Computed values

Formula  Case  Method  Remark  Result
one calcium atom on an unsupported 1H-TaS2 monolayer with a pair of sulfur vacancies stacked directly above one another in the two faces  transition-state structure for through-plane migration across the sheet  rev-vdW-DF2  -  atom–sheet distance, measured from the sheet's mid-plane 0.08 angstrom; Bader charge on the Ca atom 1.32 e; Hirshfeld spin population of Ca, N↑ − N↓ 0.00 μB; total magnetization 0 μB; distance of closest approach between Ca and S atoms 2.66 angstrom; distance of closest approach between Ca and Ta atoms 3.11 angstrom
one Cr atom on free-standing monolayer h-BN with a four-atom hole (one B and its three neighbours)  at its deepest site  r2SCAN+rVV10  -  atom–sheet distance, measured from the sheet's mid-plane 0.00 angstrom; Bader charge on the Cr atom 0.83 e; Hirshfeld spin population of Cr, N↑ − N↓ 3.98 μB; total magnetization 4 μB; distance of closest approach between Cr and B atoms 2.31 angstrom
one Hf atom on free-standing graphene with a divacancy  at the transition state for passing through  r2SCAN+rVV10  -  atom–sheet distance, measured from the sheet's mid-plane 0.00 angstrom; Bader charge on the Hf atom 2.32 e; Hirshfeld spin population of Hf, N↑ − N↓ 0.00 μB; total magnetization 0 μB; distance of closest approach between Hf and C atoms 2.09 angstrom; energy penalty for distorting the sheet 4.37 eV
one Cd atom on free-standing graphene with a divacancy  at the transition state for passing through  r2SCAN+rVV10  -  atom–sheet distance, measured from the sheet's mid-plane 1.48 angstrom; Bader charge on the Cd atom 0.70 e; Hirshfeld spin population of Cd, N↑ − N↓ 0.26 μB; total magnetization 0 μB; distance of closest approach between Cd and C atoms 2.26 angstrom; energy penalty for distorting the sheet 1.68 eV
one Ti atom on free-standing pristine monolayer InSe  at the transition state for passing through  r2SCAN+rVV10  the highest hop lies on one face, not in the crossing  atom–sheet distance, measured from the sheet's mid-plane 3.97 angstrom; Bader charge on the Ti atom 0.97 e; distance of closest approach between Ti and Se atoms 2.61 angstrom; energy penalty for distorting the sheet 0.30 eV
single Li atom on unsupported graphene with a six-carbon hole (one ring) functionalized with H, one per rim atom on all 6 rim atoms  at its adsorption site  r2SCAN+rVV10  this method missed its lab check  atom–sheet distance, measured from the sheet's mid-plane 1.65 angstrom
single Zr atom on freestanding pristine monolayer 1H-MoS2  at its adsorption site  r2SCAN+rVV10  this method missed its lab check  atom–sheet distance, measured from the sheet's mid-plane 2.72 angstrom
one Au atom on free-standing graphene with a divacancy whose 4 rim atoms are replaced by O  at the transition state for passing through  r2SCAN+rVV10  -  atom–sheet distance, measured from the sheet's mid-plane 2.25 angstrom; Bader charge on the Au atom 0.14 e; distance of closest approach between Au and C atoms 1.98 angstrom; energy penalty for distorting the sheet 3.63 eV
single Ca atom on freestanding pristine monolayer 1H-MoTe2  transition-state structure for through-plane migration across the sheet  r2SCAN+rVV10  -  atom–sheet distance, measured from the sheet's mid-plane 1.31 angstrom; Bader charge on the Ca atom 1.30 e; Hirshfeld spin population of Ca, N↑ − N↓ 0.07 μB; total magnetization 0 μB; distance of closest approach between Ca and Te atoms 2.69 angstrom; distance of closest approach between Ca and Mo atoms 2.98 angstrom
one Ne atom on free-standing pristine monolayer 1T-PtSe2  at the transition state for passing through  r2SCAN+rVV10  bonds of the sheet break open  distance along the surface normal from the sheet mid-plane 0.01 angstrom; Ne Bader charge -0.07 e; closest Ne···Pt contact distance between guest and sheet 2.32 angstrom; enlargement of the opening, measured as the mean in-plane movement of the guest's nearest neighbours away from it 0.40 angstrom; max. atomic displacement (sheet) 1.24 angstrom; total spin moment Ms 0.00 μB
single Mg atom on freestanding pristine monolayer 1H-NbS2  at its adsorption site  rev-vdW-DF2  the same calculation in r2SCAN+rVV10 missed its lab check  atom–sheet distance, measured from the sheet's mid-plane 2.83 angstrom
Pd single atom on defective free-standing 1H-MoTe2 monolayer with one missing Mo atom  at the lowest-energy site  r2SCAN+rVV10  -  atom–sheet distance, measured from the sheet's mid-plane 0.00 angstrom; Bader charge on the Pd atom -0.21 e; Hirshfeld spin population of Pd, N↑ − N↓ 0.06 μB; total magnetization 2 μB; distance of closest approach between Pd and Te atoms 2.66 angstrom